At the SevenNet-l3i5 (machine-learned potential) level, BaAg2Ge3 in P6/mmm (remark: without LO-TO splitting) shows a top zone-centre optical mode of 131 cm⁻¹.

At the PET-OMat-S (machine-learned potential) level, Ni₃Ir₈ in C2/m (remark: without LO-TO splitting) shows a top zone-centre optical mode of 212 cm⁻¹.

At the PET-OMat-S+D3(BJ) (machine-learned potential) level, MoMg₂O₄ in C2/c (remark: without LO-TO splitting) shows a top zone-centre optical mode of 746 cm⁻¹.

At the PBEsol level, Y₄La in R-3m (remark: without LO-TO splitting) shows a top zone-centre optical mode of 134 cm⁻¹.

At the HSE12s level, Al₂Cu₃La in P6/mmm (remark: without LO-TO splitting) shows a top zone-centre optical mode of 304 cm⁻¹.

At the HSE06 level, Cu₄Nb in I4/m (remark: without LO-TO splitting) shows a top zone-centre optical mode of 238 cm⁻¹.

At the SevenNet-l3i5 (machine-learned potential) level, KScRu2O6 in P4/mmm (remark: without LO-TO splitting) shows a top zone-centre optical mode of 834 cm⁻¹.

According to SG4, ScYSe in P4/nmm (remark: without LO-TO splitting) has a top zone-centre optical mode of 302 cm⁻¹.

At the r2SCAN level, LiAlS₂ (lithium aluminum disulfide) in I-42d (remark: without LO-TO splitting) shows a top zone-centre optical mode of 439 cm⁻¹.

According to PET-OMat-S (machine-learned potential), Cr₁₂La in I4/mmm (remark: without LO-TO splitting) has a top zone-centre optical mode of 346 cm⁻¹.

According to MACE-MPA-0 (machine-learned potential), GaFe₃Mn₂S₈ in R-3m (remark: without LO-TO splitting) has a top zone-centre optical mode of 307 cm⁻¹.

At the r2SCAN level, HfCu₂P₂ in P-3m1 (remark: without LO-TO splitting) shows a top zone-centre optical mode of 360 cm⁻¹.

According to MACE-MPA-0 (machine-learned potential), PtCo₄Ir₂GeSi₄ in I4mm (remark: without LO-TO splitting) has a top zone-centre optical mode of 379 cm⁻¹.

According to PET-OMat-S (machine-learned potential), Re₂V₂C₃ in C2/m (remark: without LO-TO splitting) has a top zone-centre optical mode of 762 cm⁻¹.

At the PET-OMat-S (machine-learned potential) level, Ag4In3Sb in Cmmm (remark: without LO-TO splitting) shows a top zone-centre optical mode of 143 cm⁻¹.

According to PET-OMAD-S+D3(BJ) (machine-learned potential), ScSiTe₃ in P-31m (remark: without LO-TO splitting) has a top zone-centre optical mode of 504 cm⁻¹.

At the SevenNet-0 (machine-learned potential) level, Sr2ZrSnO6 in P21/c (remark: without LO-TO splitting) shows a top zone-centre optical mode of 723 cm⁻¹.

At the PBEsol level, Cd₃V in Pm-3m (remark: without LO-TO splitting) shows a top zone-centre optical mode of 184 cm⁻¹.

At the r2SCAN+D3(BJ) level, C₅H₁₀N₂O₆ in P2₁ (pressure: 8 GPa) (remark: without LO-TO splitting) shows a top zone-centre optical mode of 3678 cm⁻¹.

According to PET-OMat-S (machine-learned potential), LuCo5 in P6/mmm (remark: without LO-TO splitting) has a top zone-centre optical mode of 292 cm⁻¹.

According to PET-OMat-S (machine-learned potential), PuNa₂Cl₆ in C2/m (remark: without LO-TO splitting) has a top zone-centre optical mode of 281 cm⁻¹.

According to MACE-MPA-0 (machine-learned potential), SnU in R-3m (ε_[0001] = +1.6%, uniaxial) (remark: without LO-TO splitting) has a top zone-centre optical mode of 135 cm⁻¹.

According to PBEsol, Mo₅Mn₄Ti in P4/mmm (remark: without LO-TO splitting) has a top zone-centre optical mode of 293 cm⁻¹.

According to r2SCAN, SnIrZrLi in F-43m (remark: without LO-TO splitting) has a top zone-centre optical mode of 378 cm⁻¹.